DFT results

- α-cristobalite SiO2(101) with a surface NH2 density of 4.9 nm⁻², band of the N-C stretch of CH2 bonded to C and N (mixed with the N-C stretch of CH3 bonded to N; 2 modes per cell) at the reacting site after the step N-H* + Hf(NEtMe)4 → N-Hf(NEtMe)3* + HNEtMe, in-plane cell area of 1.6 nm²: r²SCAN+rVV10 (remark: such values missed their lab check in r2SCAN+rVV10; one of several forms of this termination; the product may have lower forms) lowest harmonic normal-mode frequency within the band 1169 1/cm, upper end of the band's harmonic frequency range 1180 1/cm, harmonic vibrational frequency for an electric field normal to the surface 1170 1/cm, harmonic frequency for in-plane polarization 1175 1/cm
- amorphous In-Zn oxide (In:Zn = 1:2), Zn atom (bonded to 4 O; 2.65 Å from the defect) at interstitial H (charge -1; as a hydroxyl; nearest metals Zn at 2.2 Å, Zn at 2.4 Å, Zn at 2.5 Å, Zn at 2.5 Å and Zn at 2.6 Å): LAK on r²SCAN geometries (remark: such values missed their lab check; a learned potential made the glass; it may ionize in a larger cell; metals trap two of the electrons, and in HSE06 such forms are almost never as stable as charge +1; includes a lasting rearrangement of the glass) QCC C_Q for Zn-67 -14.6 MHz